First-principles data

Calculations on BaV3O8 (P21/m) with HSE06 hybrid DFT yield a maximum spin magnetic moment on a single atom of 0.961 Bohr magnetons.
Calculations on VSnPtSe$_{6}$ (#8) ((001)-layered antiferromagnetic order) with HSE12 yield a maximum spin magnetic moment on a single atom of 1.909 Bohr magnetons.
With GGA-PBEsol, we obtain for Zr$_{4}$FeN$_{2}$ (#63) (FM spin arrangement) (remark: doubtful) a maximum spin magnetic moment on a single atom of 0.128 Bohr magnetons.
Calculations on Sr2RuFeO6 (C2/m) with HSE06 hybrid DFT yield a maximum spin magnetic moment on a single atom of 4.144 Bohr magnetons.
With WC, we obtain for TiMnO4 (P21/c) (+2% biaxial strain in the (001) plane) a maximum spin magnetic moment on a single atom of 2.525 Bohr magnetons.
With r²SCAN+D3(BJ), we obtain for C$_{4}$H$_{12}$Br$_{4}$CuN$_{2}$ (#15) (under 9 GPa) a maximum spin magnetic moment on a single atom of 0.472 Bohr magnetons.
With N12-SX, we obtain for C12H12Br2Cl2CuN2 (P-1) a maximum spin magnetic moment on a single atom of 0.599 Bohr magnetons.
Calculations on cubic perovskite potassium manganese chloride (ε$_{biax}$ = -2% in the (111) plane) with r²SCAN+rVV10 yield a maximum spin magnetic moment on a single atom of 4.439 Bohr magnetons, a strain energy per atom of 4.268 meV per atom and an average in-plane stress (tensile positive) of -1.431 GPa. As measured, unstrained KMnCl3 (orthorhombic, Pnma) has an ordered moment of 3.78 μB (for Mn, 1.4 K).